crystal & space group & method & theoretical max. energy gap near E$_F$ [eV] & theoretical energy of the lowest unoccupied state relative to the highest occupied state [eV] \\
\hline
monoclinic PbSb$_2$O$_3$S$_3$ & Cm & HSE06@PBE & 2.803 & 2.803 \\